With LDA, we obtain for Sn4SeS3Te4 (Cm) (remark: doubtful: it includes the strain energy of another functional's geometry) an enthalpy of mixing ΔH_mix from the P21/m end members SnSTe and SnSeTe of 0.994 meV per atom.